1T-ZrS2 monolayer, free-standing, with adjacent upper-face and lower-face S vacancies at minimum separation and one Ni atom, adsorbed state, relaxed; r2SCAN+rVV10 (remark: the spin state depends on the k-mesh); Hirshfeld magnetic moment of Ni: 0.02 Bohr magnetons; M_tot: 2 Bohr magnetons
one nickel atom on an unsupported 1H-MoSe2 monolayer with a pair of selenium vacancies stacked directly above one another in the two faces, at the saddle point for penetration through the sheet; r2SCAN+rVV10 (remark: the spin state depends on the k-mesh; the top is a crossing of two electronic states); Hirshfeld magnetic moment of Ni: 0.00 Bohr magnetons; M_tot: 0 Bohr magnetons
1T-HfS2 monolayer, free-standing, with adjacent upper-face and lower-face S vacancies at minimum separation and one Ni atom, adsorbed state, relaxed; r2SCAN+rVV10 (remark: the spin state depends on the k-mesh); Hirshfeld magnetic moment of Ni: 0.03 Bohr magnetons; M_tot: 2 Bohr magnetons
single Ni atom on freestanding graphene with a divacancy reconstructed into three pentagons and three heptagons, at the saddle point for penetration through the sheet; r2SCAN+rVV10 (remark: the spin state depends on the k-mesh); Hirshfeld magnetic moment of Ni: 0.22 Bohr magnetons; M_tot: 1 Bohr magnetons
1T-HfSe2 monolayer, free-standing, with adjacent upper-face and lower-face Se vacancies at minimum separation and one Ni atom, at the saddle point for penetration through the sheet; r2SCAN+rVV10 (remark: the spin state depends on the k-mesh); Hirshfeld magnetic moment of Ni: 0.01 Bohr magnetons; M_tot: 2 Bohr magnetons